Simulation summary

rev-vdW-DF2//r2SCAN+rVV10 predicts that dicobalt hexacarbonyl tert-butylacetylene adsorbed on bare monoclinic ZrO2(-111) (coverage 0.75 per nm², reacted: 2 of its O on 1 Zr, 1 of its Co on 1 O, rearranged, and in the adsorbate 1 Co-C bond opened and 1 C-C and 1 Co-C bonds formed) (remark: not checked against measurements; other products may be lower) has a reactive adsorption energy E_ads vs. gas-phase adsorbate (more negative = stronger binding) of -1.64 eV.
r²SCAN gives the (110)-oriented all-bcc W/Mo/W sandwich with a spacer of 4 Mo monolayers (bottom-to-top order, ≤0.4% strain, close-packed directions aligned) (remark: an idealized interface) an interlayer separation d (lower W/Mo) of 2.23 Å and a shortest W–Mo bond length between the bottom W and the Mo film of 2.74 Å.
r2SCAN+rVV10 gives pseudomorphic Zr on bare MgO(100) (3 monolayers) an E_vac − EF of 4.19 eV, a shortest adlayer–O(substrate) interatomic distance, first adlayer of 2.39 Å, an absolute Hirshfeld spin moment per atom of the top layer of 0.36 μ_B and a d-band center of the topmost atomic layer (EF = 0) of 1.61 eV.
r2SCAN with semicore states gives an O atom (bonded to 2 In, 1 Ga and 1 Zn at 1.82 to 2.25 Å) in amorphous InGaZnO4 (cooled at 270 K/ps) (defect-free, quenched sample 8) (remark: such values missed their lab check; a learned potential made the glass) a ¹⁷O quadrupolar coupling constant C_Q of -3.59 MHz.
ωB97X-D3(BJ) gives gaseous Pd(CO)2⁻ (doublet, anion of: dicarbonylpalladium) a Hirshfeld charge of the palladium atom of 0.03 e, a Hirshfeld charge on each CO ligand of -0.52 e, an unpaired spin population on palladium from Hirshfeld analysis of 0.10 and a net spin population on each carbon monoxide ligand by Hirshfeld partitioning of 0.45.
r²SCAN gives an O vacancy with added 2 F near the interface of amorphous Al2O3 on amorphous InGaZnO4 (1.4 Å into the amorphous Al2O3 from interface 2) (remark: one site in one model; shallow levels aren't counted) a thermodynamically stable charge state for all Fermi levels in the gap of amorphous InGaZnO4 of 0.00 e.
r2SCAN on r2SCAN+rVV10 geometries gives an N atom (bonded to 2 C) of gaseous 1,2,4-triazole (isolated molecule) a ground-state q_Bader(N) of -1.25 e and a final-state Bader charge of N, including the core-hole charge of -1.10 e.
harmonic transition-state theory on r2SCAN+rVV10//rev-vdW-DF2 gives the surface reaction CH3CH2CH2C_ads → CH3CH2CHC_ads + H_ads on single-crystal Pt(111) (remark: the same calculation in rev-vdW-DF2 missed its lab check on barriers) a log10 kf(200 °C) in s⁻¹ of 5.5, a log10 kf(300 °C) in s⁻¹ of 6.9, a log10 kf(400 °C) in s⁻¹ of 7.8 and a log10(k_rev/s⁻¹) at 300 °C, per site at unit coverages of 5.4.
r2SCAN+rVV10//rev-vdW-DF2 predicts that a (10-12)-oriented surface of hexagonal TaSi2 in P6422, no. 181 (outer planes as cut: Si/TaSi/Ta/TaSi at depths of 0.0/0.4/0.8/1.3 Å) (remark: not checked against measurements) has a work function of 4.46 eV. As measured, TaSi2 (P6222) has a work function of 4.71 eV (298 K).
PBEsol gives H interstitial solute at the Sigma 5 (310) symmetric tilt grain boundary with tilt axis [001] in CsCl-type RuAl (one solute per 0.84 nm² of boundary area) (remark: not checked against measurements) an effect of solute on work of separation, per solute atom, Rice-Wang (positive = cohesion-enhancing, negative = embrittling), ground-state solute site on either fracture surface of -0.65 eV.
DD-r2SCAN gives a Bi substitutional on Si (BiSi) in β-Si3N4 (M_tot = 1 μ_B at q = 0, M_tot = 0 μ_B at q = -1, metastable state at q = 0) (remark: it has rearranged away from the named sites; one charge is never the lowest (negative U); such values missed their lab check) an E(q = 0, Req of q = -1) − E(q = 0, Req of q = 0) of 0.95 eV, a SHR in charge state 0, from the geometry of charge state -1 of 13, an effective phonon energy at charge 0, 0/-1 configuration coordinate of 67 meV, an E(q = -1, Req of q = 0) − E(q = -1, Req of q = -1) of 1.01 eV, a SHR in charge state -1, from the geometry of charge state 0 of 12 and an effective phonon energy at charge -1, 0/-1 configuration coordinate of 75 meV.
r2SCAN+rVV10 predicts that atomic F adsorbed on fluorinated bixbyite In2O3(111), with 10.1 F per nm² (surface coverage 0.56 /nm²) (remark: the gap nearly closes, so it's sensitive to the cell and method; one of several forms of this termination; a bond of the surface opens) has a deformation energy of the substrate of 2.49 eV, an interaction energy between the distorted adsorbate and distorted surface of -4.37 eV, a change in nonlocal dispersion energy on adsorption of -0.08 eV, a change in zero-point vibrational energy on adsorption of 0.05 eV and a highest adsorbate harmonic frequency of 447 1/cm.
r²SCAN gives a free-standing 0.47 nm diameter [010] nanowire of RhSi in Pnma (4 atoms per repeat, as Rh2Si2) (remark: not checked against measurements) an energy per atom relative to the bulk crystal at 0 K of 1.514 eV per atom and a surface excess energy based on nominal area at 0 K of 2.11 J/m².
HSE06 (relaxed in HSE06) gives a substitutional fluorine impurity (F_O) in amorphous In-Ga-Zn-O of composition In:Ga:Zn = 2:1:3 (oxygen site, original nearest neighbors: Zn 1.89 Å, In 2.05 Å, In 2.12 Å) (remark: a learned potential made the glass; not checked against measurements; one site in one model) an energy of reaction of ½F2 with the oxygen vacancy of charge 0 to give a filled site of charge +1 (Fermi level at the bottom of the conduction band, negative if energetically favourable) of -4.81 eV and an energy of reaction of ½F2 with the oxygen vacancy of charge +2 to give a filled site of charge +1 (Fermi level at the bottom of the conduction band, negative if energetically favourable) of -4.54 eV.
harmonic transition-state theory on r2SCAN+rVV10//rev-vdW-DF2 predicts that the surface reaction (CH3)3CNH_ads → (CH3)3CN_ads + H_ads on single-crystal Mo(110) (remark: the same calculation in rev-vdW-DF2 missed its lab check on barriers) has a log10 kf(200 °C) in s⁻¹ of 11.5, a log10 kf(300 °C) in s⁻¹ of 11.9, a log10 kf(400 °C) in s⁻¹ of 12.1 and a log10(k_rev/s⁻¹) at 300 °C, per site at unit coverages of -0.2.
HSE06 on r2SCAN+rVV10 geometries gives wurtzite AlN with 16.7% In on the cation sublattice (film orientation (0001), biaxial strain 0%, one Al40In8N48 SQS, switching path: uniform, via layered hexagonal) (remark: not checked against measurements) an activation barrier for ferroelectric switching of 503.7 meV per formula unit.
LAK on r2SCAN geometries predicts that an O atom (bonded to 1 In and 2 Zn; 3.08 Å from the defect) at an O vacancy (charge 0; the missing O was bonded to 3 In; nearest metals In at 1.8 Å, In at 1.9 Å, In at 2.5 Å, In at 3.2 Å and Zn at 3.5 Å) in a-In–Ga–Zn–O with cation ratio In:Ga:Zn = 2:1:2 (remark: such values missed their lab check; a learned potential made the glass) has a ¹⁷O quadrupolar coupling constant C_Q of 4.36 MHz.
rev-vdW-DF2 gives CH3NH2 adsorbed on the Ru (0001) facet (remark: this method missed its lab check on binding energies) a harmonic Gibbs free energy of adsorption at 10 Pa and 200 °C of -0.12 eV, a harmonic Gibbs free energy of adsorption at 10 Pa and 300 °C of 0.12 eV and a harmonic Gibbs free energy of adsorption at 10 Pa and 400 °C of 0.36 eV.
HSE06 + transition-state theory with a kT/h prefactor gives a Si dangling bond with back-bonds to two Si and one O near the interface between SiO2 and Si0.75Ge0.25(001) pseudomorphic to Si (0.7 Å into the Si0.75Ge0.25 from interface 2, total charge 0, reaction: Si-H → H in one of that atom's back bonds) (remark: one path at one site in one model; this method missed its lab check) a log10(k_forward [s⁻¹]), ZPE included, at 125 °C of -11.0 and a log10(k_forward [s⁻¹]), ZPE included, at 400 °C of -1.0.
transition-state theory on ωB97M-V//r2SCAN+rVV10 gives the reaction N2H4(g) → N2H3* + H* (dissociative adsorption; N2H3 goes to the Ga atom and H to the N atom) at two bonded surface atoms (bare Ga and bare N) on clean GaN(10-10) (1.32 nm² cell) (remark: r2SCAN+rVV10 missed its lab check on barriers) a log10 k_ads→TS (k in s⁻¹) at 700 °C of 9.9, a log10 k_ads→TS (k in s⁻¹) at 900 °C of 10.5 and a log10 k_ads→TS (k in s⁻¹) at 1100 °C of 10.9.
scalar-relativistic r2SCAN gives a free pair of neutral sodium and iron atoms (unrestricted formalism, lowest electronic state obtained) a ⟨S²⟩ at 1.6 Å of 3.90, a ⟨S²⟩ at 1.8 Å of 3.92, a ⟨S²⟩ at 2 Å of 3.95, a ⟨S²⟩ at 2.2 Å of 3.99 and a ⟨S²⟩ at 2.4 Å of 4.03.
r²SCAN predicts that an In dangling bond (backed by two As and one O) with Si in place of the In near the interface of HfO2 on In-terminated InAs(001) (0.2 Å below interface 1 on the InAs side, top HfO2/cation-terminated InAs(001) interface) (remark: one site in one model; one charge is only metastable; a nearby site is lower; a lower state of another sort isn't counted; its depth differs with its charge; the same calculation in HSE06 missed its lab check) has a trap energy ET − EV for the +2/+1 transition, with respect to the InAs valence band of -0.85 eV.
B2GP-PLYP-D3(BJ)//ωB97X-D3(BJ) gives the gas-phase ion-pair formation e⁻ + TeCl(NH2) → Te(NH2)⁺ + Cl⁻ + e⁻ (remark: not checked against measurements; a ground state's spin is unsure) a minimum energy thermochemically required for the reaction at 0 K of 7.27 eV.
PBEsol gives polar orthorhombic (Pca21) HfO2 with Si on 6.25% of the cation sites ((001) film at -2% biaxial strain, one quasi-random Hf30Si2O64 cell, uniform polarization reversal with the polar and spacer layers swapping roles) (remark: not checked against measurements) an activation barrier for ferroelectric switching of 54.8 meV per formula unit, an energy offset of the reversed-polarization state from the starting state, without dopant migration of 0.0 meV per formula unit and a Psp (half the switching charge along c) of 50.9 μC cm⁻².